compound, space group, system, method, remark, result
CdZnTeSe, R3m, -, HSE06 with spin-orbit coupling, -, computed energy band gap 1.38 eV
orthorhombic PtRb2Sb, "Cmcm, No. 63", (110) face, r²SCAN+rVV10, -, surface energy γ 0.26 J/m^2
tetragonal AlLaCaO4, "I4mm, No. 107", -, hybrid DFT (HSE06), -, lattice thermal conductivity along the most conductive direction at 300 K from the Boltzmann transport equation with HSE06 7.20 W/(m K)
baddeleyite-type tantalum oxynitride, -, "gap: HSE06, wavelength: 450, thickness: 500", "r²SCAN+rVV10 with independent particles and HSE06's gap, where absorption reaches 1 per μm", "by direct transitions alone, 0.32 eV above the indirect gap", photon energy at which the absorption coefficient reaches 1 μm⁻¹ 3.45 eV
monoclinic AlAgP2Se6, "C2, No. 5", -, r²SCAN+rVV10, -, ρ 4.72 g/cm^3; energy relative to the most stable decomposition products -41 meV per atom; energy of cohesion 3.40 eV atom⁻¹
ZrSb, P213, (110) surface, r²SCAN+rVV10, -, surface energy γ 1.41 J/m^2
double perovskite MoNiBa2O6, -, temperature: 300, Boltzmann equation in r²SCAN+U, -, "average phonon linewidth-to-frequency ratio at 300 K from the Boltzmann transport equation with r2SCAN+U 1.49 %; relative contribution of phonon coherences to the lattice thermal conductivity at 300 K (BTE, r2SCAN+U) 4.71 %"
CaAu2O4, I41/amd, -, r²SCAN+U, -, ρ 6.99 g/cm^3; energy relative to the most stable decomposition products 201 meV per atom